Compound, Space group, System, Theory, Result, experiment
niobium oxide dichloride, "C2, No. 5", -, derived from perturbation theory for the dielectric response (r2SCAN), maximum principal refractive index n_max 2.46; largest principal value of Z*(Nb) 8.23 e, -
TlSbO2, P4mm, -, HSE06 with spin-orbit coupling, HSE06 spin splitting at the conduction band minimum 0.000 meV; bandgap calculated using HSE06 with SOC 2.19 eV; VBM spin splitting (HSE06) 37 meV; Rashba parameter at the conduction band minimum (HSE06) 0.02 eV Å; E_g^dir − E_g (HSE06+SOC) 0.56 eV; valley splitting at the valence band maximum (HSE06) 37 meV, -
FeSeS, "P21/c, No. 14", -, HSE06, calculated smallest direct gap 2.37 eV, -
CaNiAs, "P63/mmc, No. 194", -, r2SCAN, spectral width of the transparent region above the lowest plasmon frequency 0.00 eV; spectral width of the hyperbolic region 0.34 eV; chroma C* 6; color coordinate L* 70; a* (CIE 1976 L*a*b*) 6; CIE b* 1, -
thallium indium disulfide-II, "R-3m, No. 166", -, r2SCAN+rVV10, total (electronic + ionic) dielectric constant 34.6, "TlInS2 (C2/c): static permittivity 16 (single crystal, along c, approximate, weakly dependent on temperature and frequency)"
BeICl, I212121, -, r2SCAN+rVV10, calculated band gap 4.69 eV, -
K4HfO4, P-1, temperature: 300, "Boltzmann equation in PET-MAD, on a structure that the potential relaxed and DFT didn't", "isotropic average of the lattice thermal conductivity κ_l at 300 K from MLP-based BTE calculations 1.38 W/m·K; lattice thermal conductivity along the most conductive direction at 300 K from the Boltzmann transport equation with a machine-learned potential 1.52 W/m·K; smallest eigenvalue of κ_lat (ML potential, phonon BTE, T = 300 K) 1.22 W/m·K; highest-to-lowest directional ratio of lattice thermal conductivity κ_l at 300 K obtained by solving the BTE with a machine learning potential (MLP) 1.24; isotopically pure mean κ_L at 300 K (MLIP, BTE) 1.38 W/m·K; mean relative phonon linewidth at 300 K (BTE, machine-learning potential) 5.1 %", -
Rb2Na3(CN2)2(N3), Fmmm, -, r2SCAN, theoretical density 2.87 g/cm³; cohesive energy per atom 4.26 eV/atom, -
CuBe2BS4, Pmn21, -, "AMSET (r2SCAN's bands fitted to HSE06's, with spin-orbit coupling)", AMSET thermopower at 300 K for 10¹⁹ cm⁻³ hole doping 365 μV/K; hole POP scattering rate at 300 K (undoped crystal) 10.3 per ps, -
Zn3AsCl3, "P-3m1, No. 164", -, r2SCAN+rVV10, enthalpy of formation -0.94 eV/atom, -
aluminum phosphate, "P-43n, No. 218", -, r2SCAN+rVV10, theoretical density 1.78 g/cm³; energy relative to the most stable decomposition products 42 meV/atom; cohesive energy per atom 5.96 eV/atom, "AlPO4 (trigonal, P3121): density 2.56 g/cm³ (single crystal, 298 K)"
antimony trioxide, "Pnma, No. 62", -, r2SCAN+rVV10, theoretical density 5.61 g/cm³; cohesive energy per atom 4.26 eV/atom, "Sb2O3 (phase not stated): density 5.5 g/cm³ (specific gravity, commercial pigment or extender grade), cohesive energy 4.14 eV per atom (heats of formation)"